DFT (PBE) gives As substituting for Ge (next to 1 Si and 3 Sn) in SnSi2Ge3 (space group P3m1) (1 in 12) (remark: doubtful) an average DOS within approximately ±0.4 eV of the Fermi level of 0.163 states/eV per atom.

DFT (PBEsol) predicts that ScZr3N (space group Cmcm) (remark: doubtful: the average over energy may be far from the value at the Fermi level itself, and can even change the other way) has an average DOS within approximately ±0.4 eV of the Fermi level of 0.715 states/eV per atom.

AM05 predicts that neutral Zr on the Si site (Zr_Si) (next to 2 Hf, 5 Si, 2 Ti and 1 Zr) in HfZrTi2Si8 (space group #21) (calculated in a cell of 36 atoms) has an average DOS within approximately ±0.4 eV of the Fermi level of 0.402 states/eV per atom.

DFT (PBEsol) predicts that Ag substituting for Pt (Ag_Pt) (next to 8 Fe, 2 Ni and 2 Pt) in Fe4CoPt2Ni (space group #8) (with 12.5% silver) has an average DOS within approximately ±0.4 eV of the Fermi level of 0.901 states/eV per atom, a spin polarization near the Fermi level of -34.25 %, a total magnetic moment per cell of 53.8 μ_B and a maximum local spin moment of 2.773 μ_B.

r2SCAN meta-GGA gives Zr2Ir (space group I4/mcm) an average DOS within approximately ±0.4 eV of the Fermi level of 0.976 states/eV per atom.

DFT (PBEsol) gives Sc3SnC (space group #221) an average DOS within approximately ±0.4 eV of the Fermi level of 0.440 states/eV per atom.

optB88-vdW gives AgGa4 (space group #68) an average DOS within approximately ±0.4 eV of the Fermi level of 0.347 states/eV per atom.

r2SCAN meta-GGA gives neutral Sb on the Al site (Sb_Al) (next to 1 As and 3 Sb) in Ga3Al2AsSb4 (space group #8) (calculated in a cell of 30 atoms) an average DOS within approximately ±0.4 eV of the Fermi level of 0.089 states/eV per atom.

r2SCAN+rVV10 gives FeCo2PtNi4 (space group #115) an average DOS within approximately ±0.4 eV of the Fermi level of 0.777 states/eV per atom, a spin polarization near the Fermi level of -62.70 % and a maximum local spin moment of 2.975 μ_B.

TPSS gives Ta2MoCo9 (space group #160) an average DOS within approximately ±0.4 eV of the Fermi level of 0.905 states/eV per atom.

optB88-vdW gives a neutral Ge-site vacancy (V_Ge) (site 2 of 3) in Si2CGe (space group #8) (calculated in a cell of 24 atoms) an average DOS within approximately ±0.4 eV of the Fermi level of 0.138 states/eV per atom.

PW91 gives Sc4AlCu3 (space group #229) an average DOS within approximately ±0.4 eV of the Fermi level of 0.845 states/eV per atom.